* PrGaTe2 (11-2) (P2_1/m, no. 11): r2SCAN+rVV10 surface energy γ 0.63 J m⁻²
* Nb2MoB2 (301) (P4/mbm, no. 127): DFT (r2SCAN) surface energy γ 3.44 J m⁻²
* full-Heusler Ni2NbGa (111), non-spin-polarized: DFT (r2SCAN) surface energy γ 2.02 J m⁻²
* CdIn2SiAs4 (I-42m), (001) surface: r2SCAN+rVV10 surface energy γ 0.89 J m⁻²
* Ca2PtO4 (110) (Cmmm, no. 65): DFT (r2SCAN) surface energy γ 1.11 J m⁻²
* Ni2GaS3 (13-3) (Cc, no. 9), non-spin-polarized: DFT-PBEsol surface energy γ 0.56 J m⁻²
* cubic BSb (110): DFT (r2SCAN) surface energy γ 1.31 J m⁻²
* Ba2IrO5 (102) (Pnma, no. 62): DFT (r2SCAN) surface energy γ 0.73 J m⁻²
* SrPd4P2 (201) (P4_2/mnm, no. 136): DFT (r2SCAN) surface energy γ 1.06 J m⁻²
* SrCuScS3 (001) (Cmcm, no. 63): DFT (r2SCAN) surface energy γ 0.68 J m⁻²
* PuPd8 (301) (I4/mmm, no. 139): DFT (r2SCAN) surface energy γ 1.43 J m⁻²
* Fe5Co6Si (100) (Immm, no. 71): DFT (r2SCAN) surface energy γ 2.56 J m⁻²
* AuGaTeSe (010) (Cc, no. 9): r2SCAN+rVV10 surface energy γ 0.43 J m⁻²
* Ti5Ir3 (P4/mmm), (103) surface: DFT (r2SCAN) surface energy γ 2.25 J m⁻²
* BaSrCeZrO6 (1-12) (P-1, no. 2): DFT (r2SCAN) surface energy γ 0.98 J m⁻²
* rhombohedral LaGaO3 (11-20) (R-3c, no. 167): DFT (r2SCAN) surface energy γ 1.19 J m⁻²